Simulation summary

compound, symmetry, functional, remark, result
Ba2SrSb2, P-3m1, GGA-PBEsol, -, elastic stiffness coefficient c33 45.46 GPa; elastic stiffness coefficient c44 15.53 GPa; Poisson's ratio ν_H in the Hill approximation 0.310; polycrystalline P-wave velocity 3.066 km/s; isotropic aggregate V_S 1.609 km/s; Θ_D (elastic) 155.2 K
Ca2AuCu, Fm-3m, vdW-DF-cx, -, lowest zone-center optical phonon frequency (negative if imaginary) 83.74 cm^-1
Ti2Ta2C3, C2/m, GGA-PBEsol, -, lowest zone-center optical phonon frequency (negative if imaginary) 146.8 cm^-1
Hf2TiTe6, C2/m, SOGGA11, doubtful: it includes the strain energy of another functional's geometry, formation energy per atom -0.92 eV atom⁻¹